{"compound": "fluorinated (-111) surface of monoclinic ZrO2 with 18.0 F atoms per nm²", "system": "reaction Zr(hfac)* + F* + Hhfac(g) → Zr(hfac)2* + HF(g) at a top Zr atom (originally bonded to already come out onto the surface, 6.4 Å from its site, and has 6 F), with surface reconstruction, 1.33 nm² surface cell", "method": "HSE06-D3(BJ)//r2SCAN+rVV10", "remark": "not checked against measurements; crowded by its periodic images; the surface has many rebuilt forms, and lower ones may exist; the surface is metastable, as it has a lower form", "energy change on ligand uptake [eV]": -0.53}
{"compound": "Cl1 H1 Sc1", "space_group": "R-3m", "system": "r2SCAN-relaxed structure", "method": "r2SCAN + Boltzmann transport with a constant mean free path", "remark": "not checked against measurements; without dispersion, so weakly bound layers or chains may lie too far apart", "transverse orbital magnetoresistance Δρ/ρ at Bλ = 100 T nm (averaged over three axes) [%]": 1.0, "transverse orbital magnetoresistance Δρ/ρ at Bλ = 1000 T nm (averaged over three axes) [%]": 60, "orbital Δρ∥/ρ0 averaged over three axes at Bℓ = 100 T·nm [%]": 0.21, "orbital Δρ∥/ρ0 averaged over three axes at Bℓ = 1000 T·nm [%]": 1.5}
{"compound": "intermediate 1 in the scission of the Si-Sn bond of SiGeSn (cluster model Si(OH)3-SnH3) by HF in an aqueous medium", "system": "3 further explicit waters, etchant at 1 mol/L, associative path; at this point: adduct", "method": "ωB97M-V/SMD//B3LYP-D4", "Si-Sn WBO (bond to leaving group)": 0.85, "IAO charge on the central Si atom [e]": 1.53, "IAO charge q(Sn) of the leaving atom [e]": 0.36, "Si–F Wiberg index for the newly created bond": 0.46}
{"compound": "gas-phase dissociation TaMeCl3 → TaMeCl2 + Cl", "method": "r2SCAN-D4//ωB97X-D3(BJ)", "remark": "not checked against measurements; a ground state's spin is unsure", "ΔE_diss(0 K) [eV]": 4.71}
{"compound": "surface reaction O3(ads) → O2(ads) + O(ads) on Cp-covered Ru(0001) (1.9 Cp nm⁻²)", "system": "supercell area of 1.59 nm²", "method": "r2SCAN+rVV10//rev-vdW-DF2", "remark": "the same calculation in rev-vdW-DF2 missed its lab check on clean surfaces' barriers; an adsorbed state may be short-lived; no saddle, as the path falls straight to the products; a reactant or product has no intact minimum", "peak energy of the proposed pathway relative to the adsorbed products at infinite separation [eV]": 3.12}
{"compound": "Mo(C6H6)* → Mo* + C6H6* on the Mo(110) surface", "method": "rev-vdW-DF2", "remark": "this method puts whole depositions too far uphill", "reaction energy E_rxn, non-interacting separate adsorbates [eV]": 0.02}
{"compound": "ZrO2 in the P21/c phase with Si/(total cations) = 12.5% and the dopants filling adjacent cation sheets one at a time perpendicular to the polar cell's a axis", "system": "Zr28Si4O64 supercell, zero stress", "method": "PBEsol", "tr(ε^S)/3 (static, relative)": 19.8, "smallest principal value of εr^S (static)": 16.4, "intermediate principal value of the clamped static dielectric tensor": 20.9, "highest principal static relative permittivity at constant strain": 22.3}
{"compound": "Rh(C2H4)2Cp adsorbed on Rh(211) precovered with 15.7 H per nm²", "system": "1.78 nm² cell", "method": "RPBE//rev-vdW-DF2", "remark": "the same calculation in rev-vdW-DF2 missed its lab check on clean surfaces; it binds differently on the clean surface", "change in adsorption energy relative to the clean surface (positive = weaker binding) [eV]": 1.08}
{"compound": "In-Ga-Zn oxide (amorphous, 5:1:3 metal atomic ratio)", "system": "O atom (bonded to 3 In and 1 Zn; 3.52 Å from the defect) at interstitial H (charge +1; as a hydroxyl; nearest metals In at 2.5 Å, In at 2.5 Å, In at 3.0 Å, In at 3.0 Å and In at 3.0 Å)", "method": "LAK on r2SCAN geometries", "remark": "such values missed their lab check; a learned potential made the glass", "oxygen-17 quadrupolar coupling C_Q [MHz]": 2.04}
{"compound": "CH3C(C)CH* on Al/Sc-terminated Al3Sc(111)", "method": "optB88-vdW//rev-vdW-DF2", "remark": "the same calculation in rev-vdW-DF2 missed its lab check", "formation energy with CH4(g) and H2(g) as reference states [eV]": 3.90}
{"compound": "non-crystalline Al2O3 with 7.2 surface OH groups per square nanometer", "system": "bis(cyclopentadienyl)dihydridomolybdenum adsorbed, A = 1.11 nm², P = 10 Pa", "method": "transition-state theory on rev-vdW-DF2//r2SCAN+rVV10", "remark": "not checked against measurements; one patch of a glass that a learned potential made; the slab has a lower form", "log10 of the equilibrium site occupancy (fraction of sites) by the intact molecule at 250 °C, neglecting reactions": -4.7}
{"compound": "cyclo[C(CCH2)CCHCHCH] adsorbed on Al/Ni-terminated NiAl(110)", "method": "rev-vdW-DF2", "minimum bond length from adsorbed-species carbon to surface nickel [Å]": 2.05, "minimum bond length from adsorbed-species carbon to surface aluminum [Å]": 1.97, "longest intra-adsorbate C-C bond length [Å]": 1.47}
{"compound": "gaseous PF3", "system": "name: phosphorus trifluoride", "method": "ωB97M-V//ωB97X-D3(BJ)", "first vertical ionization energy [eV]": 12.18}
{"compound": "anatase TiO2:Al (2 Al replacing Ti, 1 O vacancy, 12-formula-unit cell)", "system": "SQS, no configurational averaging, zero stress, space group: P1, axes: ideal anatase cell, a ≤ b", "method": "r2SCAN+rVV10", "remark": "this method missed its lab check", "ω_soft (E ∥ a) [cm⁻¹]": 284, "soft-mode wavenumber along b [cm⁻¹]": 121, "soft-mode frequency along the c axis [cm⁻¹]": 430, "soft-mode fraction of the ionic dielectric constant along a": 0.12, "Δε_soft/ε_ion along b": 0.12, "proportion of the ionic dielectric response along c arising from the soft phonon": 0.10}
{"compound": "K adatom on a free-standing 1H-WS2 monolayer with a nearest-neighbour S divacancy in the top layer", "system": "in its adsorbed configuration, reached from the upper face", "method": "r2SCAN+rVV10", "q_Bader(K) [e]": 0.88, "site-projected moment of K (Hirshfeld scheme) [μB]": 0.01, "net spin moment [μB]": 1, "shortest K-S distance [Å]": 3.35, "shortest K-W distance [Å]": 3.71}
{"compound": "gaseous RuCl3(NH2)", "system": "name: amidotrichlororuthenium", "method": "ωB97M-V//ωB97X-D3(BJ)", "remark": "a ground state's spin is unsure", "ΔE for anion relaxation from the neutral equilibrium structure [eV]": -1.11}
{"compound": "Y(Hf) substitutional point defect at the 180° domain wall with (010) wall plane in FE orthorhombic Pca2_1 HfO2", "system": "with the tetragonal pattern kept and the polar layers in register, at -1% biaxial strain across the polar axis, charge -1, defect at (0, 0, 0) of the non-polar parent's cell, one defect per 53 Å² of wall", "method": "HSE06 on r2SCAN+rVV10 geometries", "remark": "not checked against measurements; uncorrected for its images' field, which can attract the wall", "defect energy offset between the two domains, magnitude [eV]": 0.002}
{"compound": "aqueous reaction Si(CH3)3(OSi(CH3)3) + H2O → Si(OH)(CH3)3 + Si(OH)(CH3)3", "system": "1 M undissociated species in pure water, implicit solvent only", "method": "PBE0-D3(BJ)/SMD//B3LYP-D4", "remark": "checked against only a few measurements", "ΔG_rxn at 25 °C [kJ mol⁻¹]": 6.6}
{"compound": "vacancy-compensated Mg-doped HfO2 in the antipolar Pbca structure, 3.12% Mg on cation sites, 1.56% V_O on O sites", "system": "epitaxially strained to the (111) plane of the polar phase at -3% biaxial strain, in its own lowest-energy orientation, single Hf31MgO63 SQS", "method": "HSE06 on r2SCAN+rVV10 geometries", "remark": "not checked against measurements", "E_HOMO − E_HOMO(polar Pca2_1 film), anion-aligned [eV]": -0.07, "ΔE_CBM vs polar Pca21 film (anion alignment) [eV]": 0.06}
{"compound": "gas-phase dissociative electron attachment e⁻ + Mg(iPr-amd)2 → Mg(iPr-amd) + iPr-amd⁻", "system": "iPr-amd: N,N'-diisopropylacetamidinato", "method": "r2SCAN-D4//ωB97X-D3(BJ)", "remark": "not checked against measurements", "thermodynamic threshold (T = 0 K) [eV]": 2.56}
{"compound": "HBr + In(OH)2(PH2)(H2O) → PH3 + InBr(OH)2(H2O) (in water)", "system": "1 M undissociated species in pure water, implicit solvent only", "method": "ωB97M-V/SMD//B3LYP-D4", "remark": "checked against only a few measurements", "ΔG_rxn at 25 °C [kJ mol⁻¹]": -80.4, "electronic reaction energy ΔE [kJ mol⁻¹]": -81.3}
{"compound": "organosilicate glass (SiCOH) with one methyl group to each Si (modelled as Si22C22O33H66)", "system": "one CO2 molecule, at one cell's lowest site, centred 2.42 Å from the nearest atom of the undisturbed glass, closest contact O to H 2.48 Å, at rest", "method": "r2SCAN+rVV10", "remark": "the glass is a bond-switching model", "net charge of the molecule from Bader analysis [e]": -0.03, "length of the molecule's longest bond [Å]": 1.171, "maximum atomic displacement of the glass [Å]": 0.66, "ΔE_strain of the amorphous host [eV]": 0.06}
{"compound": "isolated neutral V–Cu atom pair", "system": "energy: CM frame, scattering: classical, potential: repulsive part, state: lowest found", "method": "scalar-relativistic MP2", "remark": "not checked against measurements; less sure, as one determinant describes the pair poorly", "diffusion cross-section Q⁽¹⁾ at E = 100 eV [Å²]": 3.17, "diffusion cross-section Q⁽¹⁾ at E = 300 eV [Å²]": 1.94, "diffusion cross-section Q⁽¹⁾ at E = 1000 eV [Å²]": 1.04, "diffusion cross-section Q⁽¹⁾ at E = 3000 eV [Å²]": 0.543}
{"compound": "c-indium oxide", "system": "interstitial N, charge +3, C2 symmetry, local vibrational mode: the 2nd highest of 3, an asymmetric O-N-O stretch", "method": "PBEsol at r2SCAN's lattice", "remark": "its lab check passed, but had no case like this", "harmonic vibrational wavenumber [cm⁻¹]": 1223}